Relaxed structures from a DFT study of Al on Hf's site near the interface of amorphous HfO2 on amorphous InGaZn4O7

They can include metastable forms and reference structures, such as a clean host or a free molecule. Learned potentials proposed many of the starting structures, and made any amorphous part.

A periodic cell (AlGa11Hf39In11O157Zn44, charge +1), relaxed in r2SCAN:
263
Lattice="11 0 0 0 11 0 0 0 26.5684" pbc="T T T"
O 4.371 8.572 0.106
O 10.939 7.115 0.534
O 2.925 6.444 0.616
In 1.51 2.498 0.81
O 6.74 8.965 0.932
O 9.704 9.502 0.85
Zn 0.153 10.788 1.034
Zn 7.328 7.113 1.124
O 6.149 5.564 1.322
O 1.258 4.459 1.418
Zn 2.835 8.355 1.413
Zn 5.874 1.781 1.457
O 1.833 9.948 1.505
O 5.139 10.965 1.541
In 7.974 10.506 1.587
O 10.86 1.585 1.981
Zn 4.395 6.029 1.968
Zn 3.295 0.036 2.187
Zn 10.162 7.931 2.171
O 7.796 1.447 2.285
O 2.617 1.857 2.464
Zn 5.518 9.138 2.538
O 5.381 3.248 2.586
Ga 9.296 2.375 2.736
O 8.88 4.139 2.66
Zn 6.906 4.373 2.702
O 8.415 7.27 2.775
O 4.195 7.814 2.863
Zn 1.44 5.178 3.168
O 3.417 5.434 3.598
O 0.103 6.527 3.635
O 7.025 9.969 3.583
Zn 0.964 1.846 3.709
In 3.712 3.227 3.741
O 10.234 9.189 3.898
O 3.959 10.595 4.042
In 9.024 5.725 4.113
Zn 5.765 0.237 4.404
O 1.686 3.547 4.403
O 9.948 1.897 4.48
Zn 8.196 8.712 4.455
O 7.073 4.893 4.624
Ga 3.586 7.06 4.606
O 2.167 8.375 4.593
Zn 10.114 10.959 4.697
Ga 0.38 7.974 4.764
O 5.003 2.069 5.033
O 1.224 0.305 5.123
Ga 2.708 10.049 5.206
Zn 6.347 3.368 5.463
O 8.254 7.219 5.662
O 5.027 7.397 5.707
Zn 1.023 4.709 5.883
O 10.025 4.982 5.851
Zn 9.537 3.083 6.079
Zn 6.507 6.159 6.098
O 8.87 10.429 6.09
O 2.349 6.119 6.258
O 5.992 10.849 6.405
O 0.057 7.974 6.574
Ga 1.117 1.345 6.685
O 7.746 2.435 6.716
Zn 4.628 1.298 6.758
Zn 5.346 8.985 6.768
O 0.435 3.019 6.903
O 5.311 4.525 6.862
O 3.286 9.496 6.914
Ga 7.671 0.524 6.954
In 9.432 6.597 7.319
O 2.804 1.125 7.398
Zn 10.158 9.608 7.352
Zn 3.682 5.341 7.465
Zn 1.956 7.701 7.552
O 0.014 0.349 7.788
O 7.581 5.573 7.957
In 6.527 3.679 8.389
O 6.323 8.348 8.391
O 5.176 2.025 8.478
Ga 2.68 10.479 8.502
Zn 0.661 3.95 8.667
O 10.704 5.638 8.704
O 7.72 0.292 8.775
O 9.354 8.457 8.75
O 1.435 9.138 8.846
O 2.624 4.192 8.881
O 3.462 6.945 8.855
Zn 3.292 2.383 9.202
Ga 0.262 0.954 9.525
Zn 4.62 8.377 9.484
Zn 5.791 0.613 9.62
In 6.721 6.487 9.637
O 4.237 10.282 9.613
O 2.077 0.792 9.854
O 10.881 2.672 9.864
In 7.656 9.375 9.86
O 5.314 4.969 10.116
O 7.22 3.123 10.303
In 10.868 8.979 10.256
In 3.283 5.541 10.438
Zn 8.254 1.391 10.476
Ga 10.322 5.974 10.45
O 10.157 10.954 10.586
O 8.451 6.105 10.828
O 6.046 8.068 10.925
O 4.05 2.154 11.048
O 0.584 7.201 11.024
O 6.909 0.032 11.143
Zn 5.548 3.387 11.419
In 3.457 0.091 11.532
Zn 8.476 4.187 11.521
O 8.93 8.819 11.519
O 10.522 4.665 11.706
Zn 10.903 2.748 11.814
O 9.036 2.277 12.027
O 1.753 9.902 11.952
O 2.328 4.589 12.142
O 3.75 6.972 12.1
Zn 2.08 8.038 12.08
Zn 9.409 10.531 12.367
Zn 2.752 2.732 12.486
Zn 8.3 7.26 12.517
Ga 5.197 8.09 12.659
O 4.774 9.935 12.746
Zn 0.649 5.463 13.07
Zn 6.574 10.903 13.091
O 0.893 1.861 13.266
O 4.856 4.029 13.269
O 8.005 4.283 13.425
O 3.547 1.237 13.522
Zn 3.499 5.457 13.512
O 6.515 6.979 13.456
Zn 1.087 10.817 13.579
O 6.359 1.845 13.698
Ga 8.182 2.334 13.723
O 1.512 7.17 13.718
O 8.584 0.49 13.801
O 9.621 6.546 13.809
O 10.418 9.758 13.933
Zn 6.337 5.044 13.988
Zn 10.797 7.949 14.365
O 7.077 9.415 14.377
O 0.179 4.295 14.606
O 4.499 8.246 14.694
Zn 4.092 10.341 14.658
Hf 4.757 2.326 14.786
Al 0.78 2.667 14.882
O 2.138 9.972 15.033
Hf 9.313 5.039 15.12
O 2.564 2.763 15.325
Hf 8.807 10.1 15.311
O 8.904 2.981 15.367
O 3.115 5.792 15.404
Hf 2.615 7.741 15.377
Hf 6.585 7.762 15.511
O 7.303 5.672 15.656
O 4.967 0.672 15.983
O 5.157 3.857 16.093
O 8.534 8.142 16.076
O 0.141 1.737 16.222
O 0.702 7.804 16.178
O 7.886 0.49 16.488
O 2.351 3.267 16.696
O 10.302 9.884 16.675
O 9.693 5.809 16.963
O 5.305 6.612 16.952
O 6.046 9.107 17.014
Hf 1.315 10.118 16.989
O 2.974 8.789 17.146
Hf 9.162 2.034 17.158
Hf 3.575 4.873 17.178
Hf 6.652 4.916 17.477
Hf 10.148 7.801 17.487
Hf 6.07 0.101 17.602
O 2.135 0.615 17.906
O 7.785 3.35 17.887
O 10.447 3.488 18.11
Hf 4.556 8.052 18.167
Hf 1.061 2.225 18.285
O 3.032 6.385 18.412
O 10.332 0.902 18.454
O 5.028 4.442 18.583
O 0.593 9.085 18.661
O 7.724 6.063 18.771
O 8.852 8.683 18.922
O 4.846 10.01 18.883
O 7.608 0.539 18.983
O 2.396 3.872 18.965
O 0.107 6.524 19.048
Hf 9.547 5.013 19.118
O 5.272 1.605 19.187
Hf 9.337 10.62 19.631
O 5.621 7.492 19.826
Hf 1.784 5.652 20.027
Hf 4.246 3.276 20.054
Hf 7.701 7.671 20.277
O 0.81 1.99 20.375
O 8.695 3.573 20.403
Hf 4.46 0.039 20.52
Hf 7.256 2.01 20.547
Hf 1.187 8.905 20.517
O 2.494 10.406 20.555
O 10.97 4.635 20.695
O 2.668 7.511 20.755
O 9.045 1.132 20.983
O 8.972 6.354 20.956
O 10.898 10.391 21.026
O 5.918 3.52 21.095
O 3.45 1.724 21.15
O 3.421 4.849 21.194
O 8.349 9.529 21.29
O 6.218 0.492 21.455
Hf 10.242 2.741 21.452
Hf 4.683 7.407 21.682
Hf 1.675 0.808 21.845
O 4.746 9.472 21.835
O 10.956 7.953 22.021
O 6.724 7.959 22.163
O 1.343 5.846 22.335
Hf 10.167 5.868 22.488
O 5.674 5.888 22.591
O 7.577 2.457 22.702
Hf 6.622 9.979 22.741
O 1.579 3.047 22.808
Hf 9.91 9.904 22.843
O 10.883 1.1 22.934
O 1.603 9.671 22.923
Hf 6.439 4.098 23.046
O 10.212 3.885 23.142
Hf 2.79 4.506 23.12
O 3.584 7.374 23.376
Hf 1.536 7.644 23.431
O 8.227 5.469 23.474
O 4.536 3.454 23.621
O 8.282 10.886 23.57
O 2.526 0.886 23.724
O 8.829 8.284 23.775
Hf 7.11 7.086 24.121
O 5.684 0.57 24.259
Hf 0.413 2.434 24.508
O 10.922 6.716 24.461
O 6.055 8.887 24.508
Hf 7.675 1.488 24.656
O 10.78 9.698 24.724
O 2.414 5.672 24.778
Hf 4.063 1.836 24.874
Zn 9.07 4.145 24.9
Hf 1.847 10.398 24.948
O 7.14 3.565 25.017
O 9.482 2.073 25.103
O 5.592 6.069 25.219
O 2.107 8.391 25.262
Hf 3.897 7.119 25.444
O 2.325 2.93 25.458
Hf 9.844 8.122 25.638
O 10.915 4.129 25.676
O 3.62 0.016 25.831
O 8.174 7.036 25.919
O 0.821 0.874 25.998
Hf 5.523 10.161 26.099
O 7.244 0.37 26.324
Zn 5.878 4.387 26.321
O 5.049 2.604 26.414
Hf 1.058 5.643 26.363

A periodic cell (AlGa11Hf39In11O157Zn44, net moment 1 μB), relaxed in r2SCAN:
263
Lattice="11 0 0 0 11 0 0 0 26.5684" pbc="T T T"
O 4.384 8.625 0.147
O 10.955 7.116 0.539
O 2.95 6.487 0.67
In 1.465 2.503 0.845
O 6.775 8.964 0.907
O 9.723 9.49 0.857
Zn 0.166 10.773 1.044
Zn 7.347 7.102 1.104
O 6.18 5.542 1.316
Zn 5.902 1.792 1.431
O 1.297 4.469 1.472
Zn 2.865 8.363 1.473
O 1.862 9.954 1.506
O 5.171 10.978 1.517
In 7.996 10.501 1.579
O 10.855 1.563 2.019
Zn 4.428 6 1.969
Zn 3.329 0.053 2.154
Zn 10.16 7.914 2.17
O 7.797 1.432 2.305
O 2.624 1.85 2.475
Zn 5.547 9.13 2.499
O 5.39 3.24 2.578
O 8.896 4.111 2.681
Zn 6.921 4.357 2.701
Ga 9.296 2.347 2.777
O 8.422 7.242 2.778
O 4.255 7.787 2.879
Zn 1.467 5.157 3.225
O 3.45 5.407 3.611
O 0.107 6.485 3.642
O 7.054 9.943 3.573
Zn 0.984 1.821 3.714
In 3.733 3.199 3.745
O 10.261 9.153 3.901
O 3.992 10.559 4.001
In 9.038 5.699 4.125
Zn 5.79 0.218 4.376
O 1.715 3.51 4.441
O 9.955 1.854 4.513
Zn 8.211 8.683 4.472
O 7.085 4.86 4.631
Ga 3.634 7.033 4.595
O 2.192 8.325 4.566
Zn 10.143 10.916 4.718
Ga 0.402 7.93 4.758
O 5.032 2.038 5.028
O 1.265 0.269 5.077
Ga 2.739 10.008 5.157
Zn 6.37 3.337 5.479
O 8.269 7.175 5.674
O 5.05 7.352 5.721
Zn 1.041 4.665 5.926
O 10.041 4.936 5.862
Zn 9.556 3.042 6.106
Zn 6.524 6.115 6.109
O 8.885 10.349 6.089
O 2.371 6.063 6.281
O 6.008 10.818 6.375
Ga 1.175 1.319 6.635
O 0.079 7.895 6.56
O 7.765 2.39 6.731
Zn 5.366 8.96 6.749
Zn 4.68 1.281 6.769
Ga 7.69 0.47 6.927
O 0.457 2.967 6.916
O 5.332 4.462 6.882
O 3.304 9.459 6.866
In 9.459 6.539 7.333
O 2.852 1.098 7.363
Zn 10.208 9.529 7.357
Zn 3.698 5.269 7.486
Zn 1.994 7.631 7.537
O 0.064 0.284 7.684
O 7.605 5.499 7.97
In 6.561 3.62 8.427
O 6.344 8.315 8.355
Ga 2.67 10.428 8.441
O 5.221 1.978 8.519
O 7.695 0.241 8.74
Zn 0.606 3.82 8.722
O 10.632 5.492 8.748
O 9.399 8.35 8.734
O 1.44 9.066 8.784
O 2.573 4.115 8.889
O 3.494 6.871 8.866
Zn 3.304 2.331 9.215
Ga 0.21 0.881 9.436
Zn 4.636 8.342 9.462
Zn 5.753 0.496 9.634
In 6.735 6.418 9.621
O 4.191 10.234 9.579
O 2.023 0.742 9.769
O 10.585 2.54 9.791
In 7.722 9.309 9.787
O 5.334 4.857 10.031
In 10.956 8.881 10.292
Zn 8.292 1.355 10.381
O 7.344 3.091 10.419
In 3.28 5.457 10.447
O 10.082 10.805 10.362
Ga 10.287 5.827 10.499
O 8.429 6.047 10.904
O 6.07 7.961 10.864
O 0.565 7.034 11.013
O 4.017 2.108 11.06
O 6.946 10.957 11.104
Zn 5.54 3.318 11.378
In 3.248 0.028 11.513
O 8.934 8.779 11.497
Zn 8.418 4.196 11.661
Zn 10.795 2.543 11.781
O 10.434 4.472 11.774
O 1.593 9.674 11.83
O 2.285 4.575 12.111
O 3.744 6.833 12.116
Zn 2.081 7.848 12.086
Zn 9.299 10.582 12.194
O 9.067 1.576 12.281
Zn 2.675 2.643 12.527
O 4.662 9.739 12.496
O 1.123 1.503 12.613
Zn 8.271 7.304 12.55
Ga 5.163 7.966 12.556
Zn 6.281 10.818 12.929
Zn 0.625 5.333 13.133
O 5.136 4.008 13.186
O 3.817 0.955 13.459
O 6.498 7.016 13.467
Zn 0.969 10.799 13.463
O 8.203 4.087 13.599
Zn 3.509 5.139 13.593
O 1.357 7.156 13.74
O 6.526 1.623 13.803
Ga 8.266 2.246 13.848
O 10.169 9.963 13.826
O 9.56 6.591 13.879
Zn 6.487 5.043 14.082
Zn 10.69 8.112 14.263
O 7.117 9.595 14.261
O 2.858 3.179 14.489
Zn 4.049 10.354 14.623
Hf 4.783 2.292 14.694
O 4.471 8.367 14.724
O 0.12 4.186 14.773
O 2.046 9.991 14.909
O 9.274 1.453 15.162
Hf 9.38 5.193 15.348
Hf 2.544 7.837 15.327
Hf 8.7 10.348 15.322
Al 1.37 3.08 15.423
O 3.139 5.913 15.361
Hf 6.518 7.861 15.521
O 7.338 5.919 15.66
O 5.202 3.891 15.98
O 4.754 0.778 16.068
O 0.623 8.024 16.095
O 8.464 8.384 16.104
O 0.906 1.464 16.151
O 8.26 3.743 16.228
O 7.529 0.456 16.562
O 10.247 10.089 16.561
Hf 1.246 10.363 16.837
O 1.958 3.687 16.975
O 5.307 6.575 16.972
O 5.882 9.126 17.006
Hf 3.564 4.915 17.09
O 9.849 6.064 17.11
O 2.873 8.851 17.124
Hf 8.776 2.032 17.196
Hf 6.679 4.697 17.378
Hf 10.1 8.07 17.427
Hf 5.838 0.117 17.675
O 2.065 0.811 17.996
O 10.268 3.571 18.077
Hf 4.457 8.006 18.157
O 10.169 1.054 18.333
O 7.278 2.852 18.303
O 3.021 6.338 18.408
Hf 0.913 2.449 18.466
O 4.933 4.293 18.5
O 0.391 9.419 18.571
O 7.694 5.854 18.73
O 8.788 8.688 18.913
O 4.696 9.933 18.948
O 7.475 0.301 19.024
O 5.093 1.534 19.221
Hf 9.572 5.171 19.207
O 0.283 6.874 19.327
O 2.27 3.812 19.428
Hf 9.335 10.645 19.579
O 5.616 7.476 19.807
Hf 4.184 3.272 20.091
Hf 1.82 5.697 20.165
Hf 7.199 2.017 20.318
Hf 7.651 7.728 20.29
O 8.644 3.666 20.365
Hf 1.05 8.799 20.352
O 0.608 2.012 20.469
O 2.364 10.382 20.48
Hf 4.35 10.998 20.568
O 2.687 7.624 20.738
O 10.922 4.715 20.759
O 8.964 1.145 20.86
O 8.954 6.434 20.95
O 10.855 10.353 21.033
O 5.895 3.437 21.123
O 3.344 1.693 21.198
O 3.634 5.112 21.215
O 8.328 9.532 21.276
O 6.156 0.54 21.436
Hf 10.01 2.767 21.559
Hf 4.685 7.346 21.657
Hf 1.572 0.758 21.811
O 4.684 9.452 21.876
O 10.949 7.994 22.042
O 6.689 8 22.154
O 1.4 5.927 22.333
Hf 10.195 5.925 22.505
O 7.866 2.549 22.67
O 5.779 5.89 22.655
Hf 6.56 10.053 22.721
Hf 9.872 9.861 22.833
O 10.841 1.185 22.921
O 1.756 3.277 22.945
Hf 6.553 4.068 22.99
O 1.64 9.75 22.957
O 10.309 3.952 23.204
Hf 2.98 4.702 23.158
O 3.589 7.256 23.369
Hf 1.567 7.737 23.406
O 8.284 5.485 23.464
O 4.634 3.489 23.64
O 8.274 10.877 23.555
O 2.353 1.013 23.771
O 8.848 8.245 23.754
Hf 7.098 7.084 24.092
O 5.724 0.592 24.227
Hf 0.551 2.485 24.471
O 10.986 6.742 24.457
O 6.047 8.891 24.509
Hf 7.768 1.5 24.657
O 10.779 9.684 24.712
Hf 4.06 1.888 24.853
Zn 9.143 4.134 24.907
O 2.484 5.657 24.886
O 7.188 3.569 24.987
Hf 1.837 10.444 24.974
O 9.556 2.09 25.098
O 2.161 8.426 25.238
O 5.599 6.119 25.263
Hf 3.908 7.168 25.484
O 2.396 2.909 25.587
Hf 9.863 8.099 25.629
O 10.987 4.112 25.736
O 3.657 0.027 25.752
O 8.193 7.019 25.903
O 0.819 0.876 26.045
Hf 5.555 10.186 26.069
O 7.291 0.382 26.311
Zn 5.908 4.397 26.272
O 5.109 2.597 26.379
Hf 1.101 5.639 26.41

A periodic cell (AlGa11Hf39In11O157Zn44, charge -1), relaxed in r2SCAN:
263
Lattice="11 0 0 0 11 0 0 0 26.5684" pbc="T T T"
O 4.39 8.624 0.191
O 10.98 7.115 0.565
O 2.96 6.492 0.681
In 1.454 2.515 0.825
O 6.785 8.956 0.92
O 9.727 9.487 0.872
Zn 0.173 10.771 1.029
Zn 7.349 7.092 1.11
O 6.177 5.538 1.33
Zn 5.918 1.778 1.421
O 1.321 4.475 1.47
Zn 2.853 8.356 1.489
O 5.169 10.97 1.541
O 1.847 9.942 1.551
In 8.002 10.494 1.598
O 10.849 1.567 2.01
Zn 4.428 6.004 1.981
Zn 3.322 0.052 2.15
Zn 10.162 7.916 2.176
O 7.796 1.422 2.334
O 2.618 1.852 2.456
Zn 5.541 9.118 2.496
O 5.396 3.222 2.576
O 8.893 4.109 2.68
Zn 6.918 4.347 2.702
Ga 9.296 2.345 2.777
O 8.424 7.241 2.783
O 4.251 7.781 2.903
Zn 1.468 5.157 3.22
O 3.45 5.398 3.617
O 7.043 9.937 3.58
Zn 0.983 1.817 3.694
In 3.729 3.192 3.728
O 0.105 6.475 3.652
O 10.25 9.149 3.905
O 3.974 10.569 4.008
In 9.029 5.699 4.122
Zn 5.776 0.218 4.361
O 1.71 3.502 4.433
O 9.953 1.854 4.513
Zn 8.206 8.692 4.483
O 7.077 4.861 4.629
Ga 3.615 7.022 4.61
O 2.18 8.324 4.558
Zn 10.137 10.916 4.718
Ga 0.393 7.928 4.757
O 5.024 2.038 5.019
O 1.246 0.266 5.058
Ga 2.72 10.008 5.151
Zn 6.361 3.335 5.47
O 8.252 7.177 5.67
O 5.03 7.344 5.74
Zn 1.026 4.668 5.906
O 10.024 4.938 5.86
Zn 9.542 3.042 6.101
Zn 6.511 6.113 6.106
O 8.867 10.342 6.078
O 2.358 6.073 6.26
O 5.987 10.816 6.367
Ga 1.159 1.328 6.609
O 0.067 7.898 6.557
O 7.749 2.389 6.714
Zn 4.662 1.284 6.755
Zn 5.338 8.962 6.753
Ga 7.672 0.471 6.905
O 0.447 2.976 6.897
O 5.304 4.459 6.866
O 3.273 9.445 6.862
O 2.834 1.087 7.325
In 9.435 6.55 7.327
Zn 10.198 9.534 7.36
Zn 3.68 5.282 7.474
Zn 1.977 7.644 7.531
O 0.04 0.297 7.653
O 7.572 5.511 7.957
In 6.516 3.636 8.424
O 6.313 8.328 8.362
Ga 2.639 10.434 8.427
O 5.183 1.983 8.51
O 7.672 0.251 8.717
Zn 0.594 3.837 8.7
O 10.627 5.514 8.724
O 9.375 8.353 8.724
O 1.403 9.076 8.777
O 2.558 4.128 8.863
O 3.47 6.887 8.857
Zn 3.274 2.342 9.213
Ga 0.184 0.898 9.409
Zn 4.608 8.357 9.487
Zn 5.707 0.497 9.62
In 6.697 6.441 9.607
O 4.151 10.243 9.569
O 1.999 0.763 9.728
O 10.564 2.561 9.745
In 7.701 9.328 9.781
O 5.305 4.87 10.018
Zn 8.235 1.371 10.331
In 10.928 8.893 10.3
O 10.063 10.813 10.322
O 7.293 3.114 10.396
In 3.261 5.462 10.432
Ga 10.251 5.847 10.467
O 8.4 6.086 10.868
O 6.052 7.974 10.877
O 0.532 7.039 11.023
O 3.959 2.135 11.068
O 6.897 10.964 11.071
Zn 5.499 3.317 11.391
In 3.198 0.071 11.51
O 8.906 8.822 11.482
Zn 8.367 4.241 11.626
Zn 10.754 2.564 11.741
O 10.389 4.488 11.736
O 1.568 9.699 11.807
Zn 2.105 7.897 12.027
O 2.243 4.599 12.084
O 3.735 6.851 12.083
O 9.013 1.612 12.172
Zn 9.326 10.633 12.176
O 1.081 1.465 12.505
Zn 8.218 7.351 12.526
O 4.629 9.768 12.473
Zn 2.582 2.668 12.566
Ga 5.137 7.993 12.58
Zn 6.264 10.812 12.908
Zn 0.59 5.439 13.046
O 5.054 4.031 13.178
O 3.713 0.964 13.472
O 8.124 4.109 13.546
O 6.469 7.018 13.479
Zn 0.976 10.823 13.497
Zn 3.457 5.167 13.561
O 6.408 1.664 13.674
Ga 8.153 2.26 13.725
O 1.392 7.234 13.69
O 9.528 6.667 13.818
O 10.192 9.951 13.775
Zn 6.421 5.024 14.131
Zn 10.718 8.13 14.243
O 7.113 9.617 14.253
O 2.74 3.163 14.527
Zn 4.045 10.382 14.639
Hf 4.701 2.309 14.676
O 0.144 4.48 14.734
O 4.466 8.4 14.691
O 9.178 1.345 14.902
O 2.037 10.044 14.972
Hf 9.353 5.317 15.337
O 3.134 5.916 15.325
Hf 2.546 7.829 15.301
Hf 8.732 10.311 15.294
Al 1.261 3.344 15.514
Hf 6.507 7.847 15.529
O 7.318 5.896 15.69
O 5.263 3.904 15.935
O 4.861 0.797 16.029
O 0.64 7.92 16.084
O 8.489 8.347 16.083
O 8.412 3.72 16.15
O 0.249 2.142 16.325
O 10.351 10.09 16.496
O 7.76 0.418 16.676
Hf 9.198 2.022 16.946
O 5.231 6.671 16.882
O 2.073 3.807 17.019
O 5.948 9.153 17.001
Hf 1.354 10.269 16.978
Hf 3.686 5.008 17.095
O 9.844 6.079 17.138
O 2.888 8.812 17.136
Hf 6.806 4.476 17.395
Hf 10.103 8.075 17.398
Hf 5.97 0.142 17.667
O 2.045 0.82 17.901
O 7.452 2.709 18.225
Hf 4.506 8.04 18.173
O 10.296 3.608 18.252
O 10.184 1 18.42
Hf 0.984 2.447 18.412
O 5.015 4.245 18.478
O 3.116 6.349 18.489
O 0.42 9.336 18.588
O 7.689 5.717 18.702
O 8.825 8.646 18.931
O 4.698 9.985 18.886
O 7.402 0.141 19.159
O 5.158 1.556 19.215
Hf 9.584 5.176 19.252
O 0.332 6.831 19.394
O 2.304 3.794 19.487
Hf 9.319 10.637 19.598
O 5.662 7.503 19.822
Hf 4.22 3.259 20.093
Hf 7.224 2.002 20.249
Hf 1.848 5.667 20.206
O 8.615 3.67 20.443
Hf 7.678 7.773 20.354
Hf 1.058 8.762 20.398
O 0.621 1.996 20.486
O 2.388 10.341 20.502
Hf 4.38 10.989 20.546
O 10.913 4.708 20.835
O 2.689 7.602 20.827
O 8.954 1.138 20.879
O 8.941 6.436 20.988
O 10.859 10.322 21.044
O 5.933 3.403 21.134
O 3.367 1.675 21.167
O 3.691 5.112 21.247
O 8.351 9.516 21.326
O 6.147 0.558 21.473
Hf 10.024 2.75 21.556
Hf 4.71 7.32 21.672
Hf 1.584 0.747 21.778
O 4.705 9.442 21.858
O 10.961 7.952 22.078
O 6.693 8.01 22.204
O 1.436 5.887 22.37
Hf 10.214 5.894 22.523
O 5.83 5.874 22.672
O 7.91 2.518 22.76
Hf 6.544 10.079 22.752
O 10.864 1.149 22.94
O 1.802 3.255 22.948
Hf 9.898 9.851 22.863
Hf 6.601 4.037 22.992
O 1.619 9.715 22.966
O 10.342 3.909 23.239
Hf 3.025 4.677 23.179
O 3.64 7.258 23.393
Hf 1.607 7.704 23.412
O 8.322 5.464 23.495
O 4.68 3.465 23.649
O 8.289 10.848 23.597
O 2.389 0.982 23.753
O 8.877 8.221 23.784
Hf 7.119 7.07 24.105
O 5.739 0.56 24.25
Hf 0.573 2.473 24.458
O 0.028 6.72 24.497
O 6.036 8.866 24.548
Hf 7.807 1.497 24.679
O 10.788 9.683 24.754
Hf 4.073 1.867 24.851
Zn 9.169 4.113 24.935
O 2.531 5.653 24.9
O 7.213 3.564 25.027
Hf 1.847 10.431 24.96
O 9.588 2.065 25.145
O 2.189 8.419 25.243
O 5.622 6.111 25.285
Hf 3.944 7.177 25.501
O 2.417 2.897 25.571
Hf 9.883 8.084 25.645
O 3.663 0.012 25.765
O 0.022 4.091 25.761
O 8.213 7.005 25.927
O 0.85 0.867 26.049
Hf 5.563 10.178 26.088
Zn 5.915 4.384 26.279
O 7.282 0.39 26.35
O 5.11 2.585 26.383
Hf 1.122 5.648 26.401
